Compound & Space group & System & Theory & Remark & Result \\
\hline
La10Ge3As3 & No. 189 & - & SOGGA & - & density of electronic states g(E) within roughly 0.4 eV on either side of the Fermi level 1.019 states/eV per atom \\
YRhAu2 & I-4m2 & neutral Xe interstitial, 32-atom cell & r²SCAN & doubtful: a label or description may not fit the structure that was computed & density of electronic states g(E) within roughly 0.4 eV on either side of the Fermi level 0.378 states/eV per atom \\
A15 Ti3Pt & - & - & vdW-DF-C09 & - & density of electronic states g(E) within roughly 0.4 eV on either side of the Fermi level 1.248 states/eV per atom \\
Sr2Mg5Si3 & Cmm2 & Y substituting for Sr (12-fold site), 1 in 6 & GGA-PBEsol & - & density of electronic states g(E) within roughly 0.4 eV on either side of the Fermi level 0.366 states/eV per atom \\
Ca3Mg2Ag & No. 123 & Mn atom occupying a Mg lattice site (MnMg), substituted fraction x = 1/8 & r²SCAN & - & density of electronic states g(E) within roughly 0.4 eV on either side of the Fermi level 0.713 states/eV per atom; spin polarization near the Fermi level -1.00 %; total magnetic moment per cell 4.296 μ_B; maximum spin magnetic moment on a single atom 4.735 μ_B \\
CaV2O4 & Cmcm & Ni substituting for V, 1 in 12 & GGA-PBEsol & doubtful & density of electronic states g(E) within roughly 0.4 eV on either side of the Fermi level 0.448 states/eV per atom \\
D024 TiPd3 & P63/mmc & As substituting for Ti (site 2 of 2), 25% As & AM05 & - & density of electronic states g(E) within roughly 0.4 eV on either side of the Fermi level 0.525 states/eV per atom \\
SrCu2AsSb & No. 129 & Bi atom occupying a Sb lattice site (BiSb), substituted fraction x = 1/8 & PBEsol+D3 & - & density of electronic states g(E) within roughly 0.4 eV on either side of the Fermi level 0.352 states/eV per atom \\
trigonal BaSi2 & No. 164 & Ca atom occupying a Ba lattice site (CaBa), 16.7% Ca substitution & r²SCAN & - & density of electronic states g(E) within roughly 0.4 eV on either side of the Fermi level 0.250 states/eV per atom \\
Sc3C2 & No. 167 & Hf atom occupying a Sc lattice site (HfSc), substituted fraction x = 1/18 & GGA-PBEsol & - & density of electronic states g(E) within roughly 0.4 eV on either side of the Fermi level 0.650 states/eV per atom \\
YScSb2 & R-3m & Hf substituting for Y, 1 in 7 & M06-SX & - & density of electronic states g(E) within roughly 0.4 eV on either side of the Fermi level 0.128 states/eV per atom \\
AuAg5In2 & No. 55 & Cd atom occupying an Ag lattice site (CdAg) (site 3 of 3), substituted fraction x = 1/20 & GGA-PBEsol & - & density of electronic states g(E) within roughly 0.4 eV on either side of the Fermi level 0.281 states/eV per atom \\
Ni5Ge3 & P63/mcm & Sb substituting for Ge, 1 in 12 & GGA-PBEsol & - & density of electronic states g(E) within roughly 0.4 eV on either side of the Fermi level 0.419 states/eV per atom \\
Ti2NbAl9 & C2/m & - & GGA-PBEsol & - & density of electronic states g(E) within roughly 0.4 eV on either side of the Fermi level 0.358 states/eV per atom \\
V2AgS4 & Imm2 & - & GGA-PBEsol & - & density of electronic states g(E) within roughly 0.4 eV on either side of the Fermi level 0.589 states/eV per atom \\
Mg4MnNi7 & No. 20 & mid pair & HSE & - & density of electronic states g(E) within roughly 0.4 eV on either side of the Fermi level 0.308 states/eV per atom; maximum spin magnetic moment on a single atom 3.909 μ_B \\